Computed values

r²SCAN shifted to the HSE06 gap run on orthorhombic KNbWO6 (Ima2, orthorhombic) finished: E_onset (direct absorption, α = 1/μm) = 4.76 eV, theoretical optical absorption onset relative to Eg = 0.09 eV, E_onset (direct absorption, α = 10/μm) = 4.87 eV, absorption coefficient at 589 nm from direct transitions = 0.00 per μm, maximum theoretical PV efficiency for a 0.5-micrometer-thick absorber (direct absorption only) = 0.0 %
r²SCAN shifted to the HSE06 gap run on monoclinic LiCuP2O6 (C2/c, monoclinic) finished: E_onset (direct absorption, α = 1/μm) = 4.83 eV, theoretical optical absorption onset relative to Eg = 0.75 eV, E_onset (direct absorption, α = 10/μm) = 7.09 eV, absorption coefficient at 589 nm from direct transitions = 0.00 per μm, maximum theoretical PV efficiency for a 0.5-micrometer-thick absorber (direct absorption only) = 0.0 %
r²SCAN shifted to the HSE06 gap run on CuMgSi2O6 (C2/c) finished: E_onset (direct absorption, α = 1/μm) = 3.89 eV, theoretical optical absorption onset relative to Eg = 0.05 eV, E_onset (direct absorption, α = 10/μm) = 4.55 eV, absorption coefficient at 589 nm from direct transitions = 0.00 per μm, maximum theoretical PV efficiency for a 0.5-micrometer-thick absorber (direct absorption only) = 0.1 %
r²SCAN+rVV10 shifted to the HSE06 gap run on monoclinic K2LiScCl6 (P21/c, monoclinic) finished: E_onset (direct absorption, α = 1/μm) = 5.64 eV, theoretical optical absorption onset relative to Eg = 0.09 eV, E_onset (direct absorption, α = 10/μm) = 5.77 eV, absorption coefficient at 589 nm from direct transitions = 0.00 per μm, maximum theoretical PV efficiency for a 0.5-micrometer-thick absorber (direct absorption only) = 0.0 %
r²SCAN+rVV10 shifted to the HSE06 gap run on monoclinic Ca3MgBr2Cl6 (C2/m, monoclinic) finished: E_onset (direct absorption, α = 1/μm) = 6.16 eV, theoretical optical absorption onset relative to Eg = 0.26 eV, E_onset (direct absorption, α = 10/μm) = 6.97 eV, absorption coefficient at 589 nm from direct transitions = 0.00 per μm, maximum theoretical PV efficiency for a 0.5-micrometer-thick absorber (direct absorption only) = 0.0 %
r²SCAN+U shifted to the HSE06 gap run on triclinic Na2CeNiF8 (P-1, triclinic) finished: E_onset (direct absorption, α = 1/μm) = 3.17 eV, theoretical optical absorption onset relative to Eg = 0.18 eV, E_onset (direct absorption, α = 10/μm) = 4.44 eV, absorption coefficient at 589 nm from direct transitions = 0.00 per μm, maximum theoretical PV efficiency for a 0.5-micrometer-thick absorber (direct absorption only) = 2.8 %
r²SCAN+U shifted to the HSE06 gap run on MgMnCm2O6 (P21/c) finished: E_onset (direct absorption, α = 1/μm) = 3.90 eV, theoretical optical absorption onset relative to Eg = 0.07 eV, E_onset (direct absorption, α = 10/μm) = 4.08 eV, absorption coefficient at 589 nm from direct transitions = 0.00 per μm, maximum theoretical PV efficiency for a 0.5-micrometer-thick absorber (direct absorption only) = 0.1 %
r²SCAN shifted to the HSE06 gap run on monoclinic RbYBe2F8 (C2/m, monoclinic) finished: E_onset (direct absorption, α = 1/μm) = 9.02 eV, theoretical optical absorption onset relative to Eg = 0.15 eV, E_onset (direct absorption, α = 10/μm) = 10.47 eV, absorption coefficient at 589 nm from direct transitions = 0.00 per μm, maximum theoretical PV efficiency for a 0.5-micrometer-thick absorber (direct absorption only) = 0.0 %
r²SCAN shifted to the HSE06 gap run on rhombohedral CsBe2PuF8 (R32, rhombohedral) finished: E_onset (direct absorption, α = 1/μm) = 3.99 eV, theoretical optical absorption onset relative to Eg = 0.23 eV, E_onset (direct absorption, α = 10/μm) = 7.33 eV, absorption coefficient at 589 nm from direct transitions = 0.00 per μm, maximum theoretical PV efficiency for a 0.5-micrometer-thick absorber (direct absorption only) = 0.1 %
r²SCAN shifted to the HSE06 gap run on trigonal CdHfTeO6 (P-31c, trigonal) finished: E_onset (direct absorption, α = 1/μm) = 4.44 eV, theoretical optical absorption onset relative to Eg = 0.50 eV, E_onset (direct absorption, α = 10/μm) = 5.25 eV, absorption coefficient at 589 nm from direct transitions = 0.00 per μm, maximum theoretical PV efficiency for a 0.5-micrometer-thick absorber (direct absorption only) = 0.0 %
r²SCAN+U+rVV10 shifted to the HSE06 gap run on rhombohedral Mg3NiCl8 (R-3m, rhombohedral) finished: E_onset (direct absorption, α = 1/μm) = 4.68 eV, theoretical optical absorption onset relative to Eg = 0.26 eV, E_onset (direct absorption, α = 10/μm) = 5.20 eV, absorption coefficient at 589 nm from direct transitions = 0.00 per μm, maximum theoretical PV efficiency for a 0.5-micrometer-thick absorber (direct absorption only) = 0.0 %
r²SCAN+U shifted to the HSE06 gap run on monoclinic NaBaCr2F9 (P21/c, monoclinic) finished: E_onset (direct absorption, α = 1/μm) = 5.67 eV, theoretical optical absorption onset relative to Eg = 0.10 eV, E_onset (direct absorption, α = 10/μm) = 8.33 eV, absorption coefficient at 589 nm from direct transitions = 0.00 per μm, maximum theoretical PV efficiency for a 0.5-micrometer-thick absorber (direct absorption only) = 0.0 %
r²SCAN+U shifted to the HSE06 gap run on orthorhombic Tl2UF6 (Immm, orthorhombic) finished: E_onset (direct absorption, α = 1/μm) = 4.66 eV, theoretical optical absorption onset relative to Eg = 1.26 eV, E_onset (direct absorption, α = 10/μm) = 6.66 eV, absorption coefficient at 589 nm from direct transitions = 0.00 per μm, maximum theoretical PV efficiency for a 0.5-micrometer-thick absorber (direct absorption only) = 0.2 %
r²SCAN shifted to the HSE06 gap+SOC run on monoclinic RbKNa2I4 (P2/m, monoclinic) finished: E_onset (direct absorption, α = 1/μm) = 4.49 eV, theoretical optical absorption onset relative to Eg = 0.03 eV, E_onset (direct absorption, α = 10/μm) = 5.57 eV, absorption coefficient at 589 nm from direct transitions = 0.00 per μm, maximum theoretical PV efficiency for a 0.5-micrometer-thick absorber (direct absorption only) = 0.0 %
r²SCAN shifted to the HSE06 gap run on rhombohedral GaAl7O12 (R-3, rhombohedral) finished: E_onset (direct absorption, α = 1/μm) = 7.44 eV, theoretical optical absorption onset relative to Eg = 0.04 eV, E_onset (direct absorption, α = 10/μm) = 7.98 eV, absorption coefficient at 589 nm from direct transitions = 0.00 per μm, maximum theoretical PV efficiency for a 0.5-micrometer-thick absorber (direct absorption only) = 0.0 %
r²SCAN+rVV10 shifted to the HSE06 gap run on triclinic AgGaIBr3 (P1, triclinic) finished: E_onset (direct absorption, α = 1/μm) = 3.87 eV, theoretical optical absorption onset relative to Eg = 0.10 eV, E_onset (direct absorption, α = 10/μm) = 4.37 eV, absorption coefficient at 589 nm from direct transitions = 0.00 per μm, maximum theoretical PV efficiency for a 0.5-micrometer-thick absorber (direct absorption only) = 0.2 %